Q: What does LAK on r²SCAN+rVV10 geometries give for WS2 (2H polytype, P63/mmc) containing 7.7×10²⁰ Fe atoms per cm³ on 4.17% of its W lattice sites (layered bulk crystal, neutral dopants repeated periodically, lattice constants of the undoped crystal (r2SCAN+rVV10), site symmetry -6m2, SOC excluded) (remark: not checked against measurements; another form is close in energy, and other methods may prefer it; the valence band edge is ill-defined)?
A: The lowest min.-spin Fe d-level centroid in the CB, E − E_VBM is 1.43 eV, the Ed,min − EV for the lowest minority-spin Fe d level in the conduction band is 1.16 eV, the top of the lowest Fe d level for minority spin inside the conduction band, VBM-referenced is 1.69 eV, the electron filling of the lowest spin-minority Fe d-derived level in the conduction band is 0.0 % and the Fe character of the lowest minority spin Fe d-derived conduction-band level is 54 %.

Q: What does r²SCAN on r²SCAN+rVV10 geometries give for WSe2 (2H polytype, P63/mmc) containing 6.7×10²⁰ Fe atoms per cm³ on 4.17% of its W lattice sites (layered bulk crystal, neutral dopants repeated periodically, lattice constants of the undoped crystal (r2SCAN+rVV10), site symmetry -6m2, SOC excluded) (remark: not checked against measurements; another form is close in energy, and other methods may prefer it; the valence band edge is ill-defined)?
A: The lowest min.-spin Fe d-level centroid in the CB, E − E_VBM is 1.36 eV, the Ed,min − EV for the lowest minority-spin Fe d level in the conduction band is 1.17 eV, the top of the lowest Fe d level for minority spin inside the conduction band, VBM-referenced is 1.57 eV, the electron filling of the lowest spin-minority Fe d-derived level in the conduction band is 0.0 % and the Fe character of the lowest minority spin Fe d-derived conduction-band level is 50 %.